Calculated properties

compound, symmetry, functional, remark, enthalpy of mixing ΔH_mix from the Fm3̄m end members Co₂MnGa and Co₂AlGa [meV atom⁻¹]
cubic Co₈Mn₃AlGa₄, Pm3̄m, HSE06, doubtful: it includes the strain energy of another functional's geometry, -14.64